{"formula": "one hydrogen atom at an oxygen vacancy site in amorphous InGaZnO₄ with a low density of 5.24 g/cm³", "case": "-1 charge state, H–Ga and H–Zn bond lengths 1.58 and 2.07 Å, shortest H···O distance 2.84 Å", "xc": "DFT-r2SCAN", "remark": "a learned potential made the glass; this method's wavenumbers just missed their lab check", "highest harmonic wavenumber of H [cm-1]": 1792, "Bader charge of H [e]": -0.42}